Computed values

[r2SCAN+rVV10] amorphous SiO2 with 4.1 OH per nm², reaction (O)2Zr(NMe2)2* + H2O → (O)2Zr(NMe2)(OH)* + HNMe2 (co-reactant's ligand exchange; following O-H* + Zr(NMe2)4 → O-Zr(NMe2)3* + HNMe2 and then O-H* + O-Zr(NMe2)3* → (O)2Zr(NMe2)2* + HNMe2; the grafted Zr is bonded to two O and one OH of the surface), 1.45 nm² cell (remark: one patch of a glass that a learned potential made): computed gap of the thin slab with its surface states (before the step) = 4.23 eV, computed gap of the thin slab with its surface states (at the transition state) = 3.75 eV, computed gap of the thin slab with its surface states (after the step, with any gaseous product gone) = 4.17 eV